Computed values

We ran RPBE//rev-vdW-DF2 on CF₃CHO on N-precovered Ir(111) (3.9 N/nm²) (slab cell with a surface area of 1.03 nm²) (remark: the same calculation in rev-vdW-DF2 missed its lab check on clean surfaces) and found that its ΔE_ads (negative for stable adsorption) is 0.32 eV and its change in adsorption energy relative to the clean surface (positive = weaker binding) is 0.35 eV.
When HCHO adsorbed on Ru(0001) already carrying 5.9 CH₃ adsorbates per square nanometre (slab cell with a surface area of 1.02 nm²) is calculated with optB88-vdW//rev-vdW-DF2 (remark: the same calculation in rev-vdW-DF2 missed its lab check on clean surfaces), the ΔE_ads (negative for stable adsorption) is -1.24 eV and the change in adsorption energy relative to the clean surface (positive = weaker binding) is 0.12 eV.
We ran RPBE-D3//r2SCAN+rVV10 on O₂ adsorbed on GaN(101̄0) carrying a single OH on every top-layer Ga and a single H on every top-layer N (associative (non-dissociative) adsorption at 1.01 nm⁻²) (remark: not checked against measurements) and found that its binding energy to the surface (negative if bound) is -0.12 eV.
We ran optB88-vdW//rev-vdW-DF2 on N₂O adsorbed on Rh(111) already carrying 9.9 CO adsorbates per square nanometre (slab cell with a surface area of 1.01 nm²) (remark: the same calculation in rev-vdW-DF2 missed its lab check on clean surfaces) and found that its ΔE_ads (negative for stable adsorption) is -0.59 eV and its change in adsorption energy relative to the clean surface (positive = weaker binding) is -0.01 eV.